Computed values

formula & space group & system & experiment & theory & remark & result \\
\hline
amorphous InZnO_x (In/Zn = 2/1) & - & O atom (bonded to 4 In at 2.10 to 2.25 Å), pristine structure from quench run 1 & - & LAK on r2SCAN geometries & such values missed their lab check; a learned potential made the glass & quadrupole coupling C_Q of ¹⁷O 2.27 MHz \\
loss of H from cyclo[C(C(C)(CH$_{3}$))CHCHC(CH$_{2}$)CHCH]* to the surface, giving cyclo[C(C(C)(CH$_{3}$))CHCC(CH$_{2}$)CHCH]* + H*, on Ru(0001) & - & - & - & harmonic transition-state theory on RPBE//rev-vdW-DF2 & - & log10 of the forward rate constant in s⁻¹ (200 °C) 4.3; log10 of the forward rate constant in s⁻¹ (300 °C) 5.8; log10 of the forward rate constant in s⁻¹ (400 °C) 6.9; log10 of the backward rate constant in s⁻¹ (300 °C, per site at unit coverages) 8.1 \\
H-covered GaP(001)-2×2 & - & reaction As2(g) → As2* (adsorption of a growth species), one H on each dimer, 1.18 nm² cell & - & r2SCAN+rVV10 & its k-points omit Γ, so the gap may be too wide & highest occupied level of the slab (before adsorption, relative to vacuum) -5.05 eV; lowest unoccupied level of the slab (before adsorption, relative to vacuum) -3.16 eV; highest occupied level of the slab (with the molecule adsorbed, relative to vacuum) -5.03 eV; lowest unoccupied level of the slab (with the molecule adsorbed, relative to vacuum) -3.98 eV \\
interstitial O in amorphous InGaZnO4 & - & at a site where it rests at charge 0 as a peroxide ion, with O bonded to Ga at 1.98 Å, Zn at 2.23 Å, In at 2.25 Å, and O bonded to Ga at 1.97 Å, Zn at 2.43 Å & - & DD-PBE0 & a learned potential made the glass; not checked against measurements, and a related check on crystals missed; a single hole may be bound too weakly; one site in one model & effective correlation energy U -0.26 eV \\
amorphous In-Ga-Zn-O (In:Ga:Zn = 2:1:1) & - & O atom (neighbours Zn at 1.99 Å (which has 4 O), In at 2.08 Å (5 O), In at 2.08 Å (5 O); 2.75 Å from the defect) at an O vacancy (charge 0; the missing O was bonded to 1 In and 2 Ga; nearest metals Ga at 1.6 Å, Ga at 1.6 Å, In at 2.1 Å, Zn at 3.2 Å and In at 3.2 Å), convolved with a 1 eV broadening function, energies calibrated on the observed peak of ZnO & - & r2SCAN with half a core hole & not checked against measurements; a learned potential made the glass & peak cross-section of the O K-edge absorption (1st of 3 peaks) 0.73 Mb; peak cross-section of the O K-edge absorption (2nd of 3 peaks) 1.06 Mb; peak cross-section of the O K-edge absorption (3rd of 3 peaks) 1.03 Mb \\
cleavage of hydrogen from surface-bound CH$_{2}$CHCH, with CHCHCH and H both staying adsorbed, on C54-TiSi$_{2}$(111) terminated by silicon & - & - & - & RPBE//rev-vdW-DF2 & not checked against measurements & reaction energy (each species adsorbed separately) 0.06 eV \\
antipolar o-HfO$_{2}$ (100) film (Pbca, freestanding, 3 cation layers thick) & - & indexed with a = 10.0 Å, b = 5.2 Å, c = 5.0 Å, no adsorbates & - & one-shot HSE06 on r2SCAN+rVV10 orbitals and geometries & not checked against measurements; it may have no barrier to the lower form; only metastable; the k-mesh can miss a band edge & electron affinity (from the bulk band edge, face with the higher vacuum level) 2.67 eV; electron affinity (from the bulk band edge, face with the lower vacuum level) 2.43 eV \\
perovskite KTaO3 & - & stress-free, space group Pm-3m, pseudocubic axes a ≤ b ≤ c & - & PBEsol & not checked against measurements & mean bond angle at the anions that join octahedra 180.0 degrees \\
Si(001)-2×1 with adsorbed H on all spectator sites & - & band of the scissor of BH2 bonded to Ge and Si (one mode per cell) at the reacting site after the step B2H6(g) → BH3* + BH3(g) (at the two atoms of one dimer (bare Si and bare Ge)), 2.4 nm² surface cell & - & r2SCAN+rVV10 & the product may have lower forms & harmonic wavenumber 1062 cm-1; harmonic wavenumber with D in place of H 790 cm-1 \\
carbon-doped oxide (SiCOH) with one CH3 per Si (amorphous Si$_{22}$C$_{22}$O$_{33}$H$_{66}$ model) & - & reaction Si-CH3 + HCl → Si-Cl + CH4 of one molecule with one Si-CH3 bond, single typical site: bond length 1.84 Å, Si under attack with 3 O and 1 C neighbors, departing C with 3 H and 1 Si neighbors and angles to the bond of 109°, 112° and 112° & - & transition-state theory on r2SCAN+rVV10 & not checked against measurements; the glass is a bond-switching model; no tunnelling or back reaction & log10 of the prefactor in s⁻¹ (including the zero-point term, 25 °C) 12.1; log10 of the rate constant in s⁻¹ (once the molecule is beside the bond, 400 °C) -3.4; log10 of the rate per bond in s⁻¹ (in equilibrium with the gas at 1 bar, 400 °C) -6.8; log10 of the prefactor in s⁻¹ (including the zero-point term, 400 °C) 12.2; log10 of the rate constant in s⁻¹ (once the molecule is beside the bond, 900 °C) 3.3; log10 of the rate per bond in s⁻¹ (in equilibrium with the gas at 1 bar, 900 °C) -1.4 \\
orthorhombic PtSi & #62 & free-standing (001) slab, 1.19 nm thick,, [100] transport at 300 K, 16 atomic layers, two Si-terminated surfaces with an as-cut outer Si–Pt interlayer distance of 0.66 Å & - & r²SCAN & not checked against measurements & ballistic conductance per width (Fermi level shifted by -0.2 eV) 4.94 G₀/nm; ballistic conductance per width (Fermi level shifted by -0.1 eV) 4.44 G₀/nm; ballistic conductance per width (Fermi level shifted by +0.1 eV) 4.22 G₀/nm; ballistic conductance per width (Fermi level shifted by +0.2 eV) 5.21 G₀/nm \\
bixbyite In$_{2}$O$_{3}$ & - & lithium interstitial, defect charge of +1 & - & HSE06 & - & distance from Li to O (the 2 nearest O) 1.82 Å; stretching force constant between Li and O (the 2 nearest O) 4.6 eV/Å²; distance from Li to O (the 3rd to 4th nearest O) 2.06 Å; stretching force constant between Li and O (the 3rd to 4th nearest O) 0.2 eV/Å²; distance from Li to In (the nearest In) 2.53 Å; stretching force constant between Li and In (the nearest In) 3.5 eV/Å² \\
amorphous In-Ga-Zn-O (In:Ga:Zn = 5:1:3) & - & O atom (of a hydroxyl; neighbours In at 2.21 Å (which has 6 O), In at 2.25 Å (5 O), In at 2.37 Å (6 O); H at 1.000 Å; 1.0 Å from the defect) at interstitial H (charge +1; as a hydroxyl; nearest metals Zn at 2.3 Å, In at 2.6 Å, In at 2.7 Å, In at 2.8 Å and In at 2.9 Å) & - & HSE06 ΔSCF on r2SCAN geometries & a learned potential made the glass; without the cell's charged background, about 0.2 eV higher per unit of positive charge & core-level O 1s binding-energy shift (relative to its element's mean in the defect-free film) 0.89 eV \\
wurtzite CoO(0001) with 5.7 bridging OH per nm² (a model of cobalt's native oxide) versus amorphous SiO2 with 4.1 OH per nm² & - & initial uptake of HfCl4 after the inhibitor aniline (100 Pa; a full layer wherever it stays), precursor at 10 Pa & - & transition-state theory on optB88-vdW//r2SCAN+rVV10 (no better than guessing on published processes) & r2SCAN+rVV10 missed its lab check on sticking probabilities; first steps on ideal surfaces, not a film's selectivity; one patch of a glass that a learned potential made; the slab has a lower form; this approach missed its lab check on selectivity; this method nearly closes the oxide's gap; uptake on oxidised Co may be too high & log10 of the uptake rate on oxidised Co over that on SiO2 (150 °C) 0.0 \\
one Ar atom on free-standing graphene with a ten-atom hole (two fused rings) whose 8 rim atoms each carry one H & - & - & - & rev-vdW-DF2 on r2SCAN+rVV10 geometries & r2SCAN+rVV10 missed its lab check on the few such cases measured & adsorption energy (in its physisorption well, negative if bound) -0.104 eV \\
*MoCl$_{5}$ + *H → *MoCl$_{4}$ + *HCl over Mo/N-terminated β-phase Mo$_{2}$N(001) & - & - & - & harmonic transition-state theory on r2SCAN+rVV10//rev-vdW-DF2 & the same calculation in rev-vdW-DF2 missed its lab check on barriers; may include the slab's own magnetism; only an estimate, as no saddle converged; further bonds break past the saddle & log10 of the forward rate constant in s⁻¹ (200 °C, per site at unit coverages) -6.5; log10 of the forward rate constant in s⁻¹ (300 °C, per site at unit coverages) -2.8; log10 of the forward rate constant in s⁻¹ (400 °C, per site at unit coverages) -0.1; log10 of the backward rate constant in s⁻¹ (300 °C, per site at unit coverages) 4.4 \\
orthorhombic LuAlSi & #63 & relaxed using the r2SCAN functional, a the shortest axis and b the longest & - & LAK + Boltzmann transport with a constant relaxation time & the same calculation in r2SCAN missed its lab check on Hall coefficients for a constant mean free path; the mean Hall coefficient's sign depends on the scattering that is assumed; so anisotropic that a polycrystal's value can lie far from the mean & ordinary weak-field Hall coefficient at 295 K (negative if electron-like) (field along a) -2.02 ×10⁻¹⁰ m³/C; ordinary weak-field Hall coefficient at 295 K (negative if electron-like) (field along b) -3.13 ×10⁻¹⁰ m³/C; ordinary weak-field Hall coefficient at 295 K (negative if electron-like) (field along c) 3.98 ×10⁻¹⁰ m³/C; ordinary weak-field Hall coefficient at 295 K (negative if electron-like) (averaged over directions) -0.390 ×10⁻¹⁰ m³/C \\
a-SiC:H (42 at.% H, Si$_{40}$C$_{44}$H$_{60}$) & - & reaction Si-H + H2 → Si-H + H2 of one molecule with one Si-H bond, scissile bond 1.47 Å, one site picked for a low-lying TS, Si reaction center bound to 1 H and 3 C, departing H bound to 1 Si & - & transition-state theory on r2SCAN+rVV10 & not checked against measurements; the glass is a bond-switching model; other bonds change too; no tunnelling or back reaction & log10 of the prefactor in s⁻¹ (including the zero-point term, 900 °C) 11.5 \\
H-covered Si(110) & - & reaction H* + H* → H2(g) (recombinative desorption) at two top atoms that surface each other across a trough (Si-H and Ge-H), 1.25 nm² cell & - & transition-state theory on r2SCAN+rVV10 & this method missed its lab check on barriers & log10 of the rate constant of crossing the barrier in s⁻¹ (400 °C) -1.1; log10 of the rate constant of crossing the barrier in s⁻¹ (600 °C) 2.6; log10 of the rate constant of crossing the barrier in s⁻¹ (800 °C) 4.9; log10 of the rate constant of crossing the barrier in s⁻¹ (1000 °C) 6.4 \\
gas-phase reaction SiH3(OiPr) → SiH2(OiPr) + H & - & - & - & PBE0-D3(BJ) & - & Si-H distance to the leaving ligand in the reactant 1.490 Å; total Wiberg-Mayer bond order to the leaving ligand 0.91; relaxed force constant of the bond that breaks 276 N/m; Bader charge on the leaving ligand in the reactant -0.68 e; electronic dissociation energy to unrelaxed fragments 386 kJ/mol \\
TiN(111) with θ(O) = 1 at the next N sites and θ(H) = 1/3 on top of the O & - & reaction pyridine → C5H4N* + H* (by C-H scission), surface cell area 0.93 nm² & - & optB88-vdW//r2SCAN+rVV10 & r2SCAN+rVV10 missed its lab check on barriers; from a constrained structure, not a true saddle & activation barrier (from the adsorbed state) 3.68 eV; transition-state energy (relative to the separated reactants) 2.77 eV \\
Ge(100)-p(2×2) + 4.7 HBr/nm², adsorbed on the bare buckled-dimer surface & - & 1.28 nm² supercell & - & r2SCAN+rVV10 & a rebuilt layer, which a real surface needn't reach; from a provisional projection & mean ICOHP of the intact back bonds to Ge before the modification (surface Ge bonded to 1 Br of the added atoms) -4.86 eV; mean ICOHP of the intact back bonds to Ge after the modification (surface Ge bonded to 1 Br of the added atoms) -4.96 eV \\
reactant complex of the gas-phase reaction Ru(cyclo[CHCHCHCHN])(EtCp) + Si(OH)4 → Ru(OSi(OH)3)(EtCp) + cyclo[CHCHCHCHNH] & - & singlet; second reactant: a molecular model of a silanol, in a model with no Si-H; surface modeled: silica & - & PW6B95-D3(BJ)//ωB97X-D3(BJ) & not checked against measurements & enthalpy at 298 K relative to the separated reactants -45.9 kJ/mol \\
bare W(110) & - & reaction Mo(CO)6 → Mo(CO)5* + CO* at a full inhibitor layer of N,N-dimethylaniline (bound by PhNMe2 → C8H10N* + ½ H2; 2.0 per nm²), less one molecule per cell,, 1.48 nm² cell & - & optB88-vdW//r2SCAN+rVV10 & not checked against measurements; other bonds change too & reaction energy (from the separated reactants to the adsorbed products) -4.61 eV \\
tetragonal ZrAl$_{3}$ & #139 & (001) surface plane, outer planes as cut: Al2/Zr/Al/Al2 at depths of 0.0/2.1/2.2/4.3 Å, axes: 4.0 × 4.0 × 17.3 Å & ZrAl3 (phase not stated): work function = 3.31 eV (1400 K, approximate) & optB88-vdW//rev-vdW-DF2 & not checked against measurements & work function 4.43 eV \\
gaseous RhCp(CO)(PH3) & - & name: carbonyl(cyclopentadienyl)(phosphine)rhodium & - & ωB97M-V without VV10//ωB97X-D3(BJ) & not checked against measurements & mean static electronic polarizability 19.4 Å³ \\
P-doped 3C-SiC (F-43m) with 6.25% of the C sites substituted (3.0×10²¹ cm⁻³) & - & neutral dopants in a periodic supercell, lattice constants fixed at the undoped r2SCAN values, -43m site symmetry & - & r²SCAN & not checked against measurements & mean nearest-neighbor distance of P 2.144 Å; displacement of P from the lattice site 0.00 Å; mean nearest-neighbor distance of the replaced atom in the undoped host 1.887 Å \\
N-decorated O vacancy near the interface of amorphous Al$_{2}$O$_{3}$ on amorphous In$_{3}$GaZn$_{2}$O$_{8}$ & - & distance from interface 1 into the amorphous In$_{3}$GaZn$_{2}$O$_{8}$: 2.6 Å & - & HSE06 & one site in one model & net spin moment (charge state -1) 0.00 μB; length of the N atom's shortest bond, to Zn (charge state -1) 1.899 Å; intrinsic atomic orbital (IAO) charge of the N atom (charge state -1) -1.12 e \\
wurtzite-type Al$_{0.67}$Sc$_{0.33}$N with gallium substituted on 8.33% of the cation sites & - & biaxially strained (+1%) (0001) film, single Al$_{28}$Sc$_{16}$Ga$_{4}$N$_{48}$ SQS, coherent polarization reversal through the layered hexagonal phase & - & PBEsol & the same calculation in r2SCAN+rVV10 missed its lab check; real films switch at far lower fields & intrinsic coercive field from the path's steepest slope (forward) 15.6 MV/cm; intrinsic coercive field from the path's steepest slope (backward) 15.7 MV/cm \\
SiO$_{2}$ layer on Si$_{0.75}$Ge$_{0.25}$(001) strained to match silicon in-plane & - & Si dangling bond (backed by two Si and one Ge, a model of the Pb1 centre) near the interface, 1.0 Å into the Si0.75Ge0.25 from interface 1, total charge +1, reaction: Si-H → bare Si + H in a nearby bond & - & HISS & one path at one site in one model; the same calculation in HSE06 missed its lab check & energy of the transition state relative to the neutral passivated site alone and a hole at the valence edge of Si0.75Ge0.25 2.54 eV; energy of the final state relative to the neutral passivated site alone and a hole at the valence edge of Si0.75Ge0.25 1.83 eV \\
a-TiO$_{2}$ (4.1 OH/nm²) & - & reaction O-H* + HfCl4 → O-HfCl3* + HCl at a full inhibitor layer of 3-hexyne (bound by hexyne + H* → C6H11*; 2.7 per nm²), surface cell area 1.46 nm², p = 10 Pa & - & transition-state theory on HSE06-D3(BJ)//r2SCAN+rVV10 & not checked against measurements; a higher saddle may lie on the way; an unconfirmed saddle; one patch of a glass that a learned potential made; the rate leaves out the wait in a deeper state, so may be far too fast; the separated products may be too high; with estimated vibrations & log10 of the net rate per site in s⁻¹, ignoring competing reactions (150 °C) -0.6; log10 of the net rate per site in s⁻¹, ignoring competing reactions (250 °C) 2.5; log10 of the net rate per site in s⁻¹, ignoring competing reactions (350 °C) 4.0 \\
gas-phase dissociative electron attachment e⁻ + Et2S → CH3CH2S⁻ + C2H5 & - & parent molecule: diethyl sulfide & - & r2SCAN-D4//ωB97X-D3(BJ) & not checked against measurements & thermochemical threshold energy at 0 K 0.97 eV \\